Task: estimate the HSE result for a N–Zn defect pair (N(O)–Zn(In)) in bixbyite indium oxide (charge +3, spin 1/2, on the In site with 6 O at a mean 2.19 Å, about C1 symmetry, nucleus: In with 6 O at 2.12 to 2.31 Å, 3.39 Å from the atom with the most spin) (remark: the isotropic part lacks core polarization).
Answer: ¹¹⁵In isotropic hyperfine constant 43.0 MHz and ¹¹⁵In anisotropic HF coupling A_aniso (A∥ = A_iso + 2A_aniso) 4.82 MHz